Computed values

wurtzite AlN with 16.7% Ca and 16.7% Ti on the cation sublattice, (0001) film, in-plane biaxial strain -1%, a single quasi-random Al₃₂Ca₈Ti₈N₄₈ configuration by LDA (remark: the same calculation in r2SCAN+rVV10 missed its lab check) -> kt² 7.6 %